Crystal & Symmetry & System & Theory & Remark & Result \\
\hline
pristine Ta(110) & - & surface Ta atom (bonded to H and 10 Ta; level with the adsorbate-free surface's top heavy atom; one of 2 alike) beside reacted AlMe2(OiPr) (split into C5H12AlO (on Ta) and H (on Ta)), coverage 0.81 per nm² & r2SCAN ΔSCF on r2SCAN+rVV10 geometries & its lab check passed, but had no case like this; other products may be lower & E$_B$(Ta 4f7/2) (E$_F$ = 0, calibrated to one experimental line) 21.88 eV; ΔE$_B$(Ta 4f7/2) relative to the substrate line 0.31 eV; Ta 4f7/2 initial-state shift vs. the substrate line 0.39 eV; screening component of the substrate-referenced tantalum 4f7/2 binding-energy shift -0.08 eV \\
O dangling bond (backed by one Si) with added H near the interface of amorphous SiO2 on monolayer MoS2 & - & 1.1 Å into the amorphous SiO2 from interface 1 & r2SCAN+rVV10 & one site in one model; a lower structure may be missing; the same calculation in HSE06 missed its lab check & passivation reaction energy (negative if exothermic) exchanging atoms with H$_2$ molecules at a Fermi level at mid-gap of monolayer MoS$_2$ -1.91 eV \\
reaction 5 Ti(CH3)Cl3(g) + 18 SiH3N(CH3)2(g) → Ti5Si3(s) + 18 CH3NCH2(g) + 15 SiH3Cl(g) + 11 H2(g) + 5 CH4(g) & - & - & r2SCAN+rVV10//rev-vdW-DF2 & this method missed its lab check, putting depositions too far uphill & electronic contribution to the reaction energy 26.19 eV; Gibbs free energy change at 200 °C for gaseous reactants and products each at 1 bar 7.30 eV; Gibbs free energy change at 300 °C for gaseous reactants and products each at 1 bar 4.00 eV; Gibbs free energy change at 400 °C for gaseous reactants and products each at 1 bar 0.67 eV \\
gaseous GaMe2 & - & name: dimethylgallium & binary-encounter-Bethe (BEB) theory on G0W0 levels//ωB97X-D3(BJ) & not checked against measurements & total electron-impact ionization cross section at 50 eV 9.88 Å²; total electron-impact ionization cross section at 70 eV 10.3 Å²; total electron-impact ionization cross section at 100 eV 9.87 Å²; total electron-impact ionization cross section at 200 eV 7.86 Å²; total electron-impact ionization cross section at 500 eV 4.78 Å²; total electron-impact ionization cross section at 1000 eV 2.98 Å² \\
(101) surface of ZnF$_2$ & - & reaction Zn(acac)* + F* + Sn(acac)2(g) → Zn(acac)2* + SnF(acac)(g) at a top Zn atom (originally bonded to 5 F), 1.32 nm² cell & RPBE//r2SCAN+rVV10 & not checked against measurements; a state may be metastable & ligand uptake energy (negative = exothermic) 0.49 eV \\
reaction SiI$_2$N(CH$_3$)$_2$* → N(CH$_3$)$_2$* + SiI$_2$* on Si/Ti-terminated C54-TiSi$_2$(131) (axes a < b < c) & - & - & RPBE//rev-vdW-DF2 & not checked against measurements; an adsorbate has partly split & ΔE$_{rxn}$ (species adsorbed separately) -0.12 eV \\
amorphous In-Ga-Zn-O (In:Ga:Zn = 1:3:6) & - & Ga atom (bonded to 4 O; 3.72 Å from the defect) at an O vacancy holding one H (charge -1; as H on metal; the missing O was bonded to 1 Ga and 3 Zn; nearest metals Zn at 1.5 Å, Ga at 1.7 Å, Zn at 2.0 Å, Zn at 2.3 Å and Ga at 3.4 Å) & LAK on r2SCAN geometries & such values missed their lab check; a learned potential made the glass; metals trap two of the electrons, and in HSE06 such forms are almost never as stable as charge +1 & ⁷¹Ga quadrupole coupling C_Q (eQV_zz/h) 20.1 MHz \\
a parallel bilayer of MgCl2 on PtS2 in AbC AbC stacking & - & sites lettered from the bottom, anions in capitals, strained to a common lattice & rev-vdW-DF2 & not checked against measurements & VBM relative to the vacuum level above -6.316 eV; conduction-band minimum (CBM) measured from the upper-surface vacuum level -4.602 eV \\
amorphous In-Ga-Zn-O (In:Ga:Zn = 3:1:1) & - & O atom (bonded to 3 In and 1 Ga; 3.47 Å from the defect) at an O vacancy with one H 2.2 Å away (charge -1; as H on metal; the missing O was bonded to 4 In; the metals nearest to the vacant site are In at 1.8 Å, In at 2.0 Å, In at 2.4 Å, In at 2.6 Å and In at 3.7 Å) & r2SCAN & not checked against measurements; a learned potential made the glass; it may ionize in a larger cell; metals trap two of the electrons, and in HSE06 such forms are almost never as stable as charge +1; without the cell's charged background, about 0.2 eV higher per unit of positive charge; with the core hole its sign may differ & initial-state ΔBE(O 1s) vs. the O mean in the defect-free film 0.46 eV; initial-state contribution to the O 1s binding energy shift, referenced to the same atom with no defect present -0.09 eV \\
cubic Y2O3 & Ia-3 & C on O's site next to a vacancy of O, in the lowest form on its migration path & PBEsol & a rival form or path lies close; not checked against measurements & algebraically smallest eigenvalue of P$_{ij}$, the elastic dipole tensor, in the -2 charge state with E$_F$ at the valence-band edge (positive if the crystal expands) 6.1 eV; intermediate principal value of the elastic dipole tensor (positive = expansive) for charge state -2, Fermi level at the VBM 9.3 eV; highest elastic dipole principal value for the defect with charge -2, Fermi level at the top of the valence band (expansion positive) 14.1 eV \\
H-covered Ru(0001) (θ = 1 ML, fcc sites) & - & C atom (in C8H22N2Si; bonded to 3 H and C; C-C 1.53 Å) of reacted SiH2(NHtBu)2 (turned into C8H23N2Si (with H from the slab, on Ru)), coverage 0.63 per nm² & r2SCAN ΔSCF on r2SCAN+rVV10 geometries & not checked against measurements; other products may be lower & initial-state part of the C 1s shift (relative to C bonded to 3 H and C in gaseous SiH2(NHtBu)2, after adding the adsorbate-free surface's work function) 1.18 eV \\
BN & F-43m & Fe on B's site, net spin 5 μB at charge 0 and 4 μB at charge -1 & DD-r2SCAN & such values missed their lab check & vertical PL energy, conduction band electron captured by the defect at q = 0 2.52 eV; vertical defect-to-conduction-band transition energy, initial charge -1 3.36 eV; vertical emission energy for radiative hole capture at charge state -1 3.32 eV; vertical optical ionization energy, hole to the valence band, initial charge state 0 4.15 eV \\
amorphous In-Ga-Zn-O (In:Ga:Zn = 3:2:1) & - & O atom (bonded to 1 In and 2 Ga; 3.07 Å from the defect) at an O vacancy holding two H (charge +2; as one H on metal and a hydroxyl; the missing O was bonded to 2 In, 1 Ga and 1 Zn; nearest metals Zn at 1.8 Å, Ga at 1.9 Å, In at 2.8 Å, In at 2.8 Å and In at 3.2 Å) & r2SCAN & not checked against measurements; a learned potential made the glass; without the cell's charged background, about 0.2 eV higher per unit of positive charge; with the core hole its sign may differ & initial-state ΔBE(O 1s) vs. the O mean in the defect-free film 0.32 eV; initial-state contribution to the O 1s binding energy shift, referenced to the same atom with no defect present 0.23 eV \\
zinc-blende GaAs & F-43m & Os on Ga's site, net spin 1 μB at charge 0 and 2 μB at charge -1 & DD-r2SCAN & the spin is unsure; such values missed their lab check & energy released on relaxing charge state 0 from the equilibrium geometry of charge state -1 to its own 0.15 eV; Huang–Rhys S of the final charge state 0 after a vertical transition at the geometry of charge state -1 10; 1D effective phonon energy ħΩ, charge 0, 0/-1 CCD 13 meV; energy released on relaxing charge state -1 from the equilibrium geometry of charge state 0 to its own 0.14 eV; Huang–Rhys S of the final charge state -1 after a vertical transition at the geometry of charge state 0 10; 1D effective phonon energy ħΩ, charge -1, 0/-1 CCD 13 meV \\
monoclinic HfO2 & P21/c & Zr on Hf's site next to a vacancy of O, charge -1, spin 1/2, on the O site with 4 Hf at a mean 2.20 Å, about C1 symmetry, nucleus: Hf with 6 O at 2.08 to 2.21 Å, 3.27 Å from the atom with the most spin & HSE06 & hardly checked against measurements for such a metal; the orbital term is left out, and may be large; the isotropic part lacks core polarization & isotropic hyperfine coupling constant of ¹⁷⁷Hf -19.0 MHz; ¹⁷⁷Hf anisotropic hyperfine parameter b (A∥ = a + 2b) 5.45 MHz \\
perovskite CaTiO3 with 2 K for Ca and 1 O vacancy in 8 formula units & - & lowest arrangement found, stress-free, space group Pm & r2SCAN+rVV10 & not checked against measurements & effective coordination number of K 11.1; greatest distance of any K atom from its ideal site 0.04 angstrom; average Ti–ligand bond length 1.933 angstrom; minimum bond length around Ti 1.833 angstrom; effective coordination number of Ti 5.6; greatest distance of any Ti atom from its ideal site 0.15 angstrom \\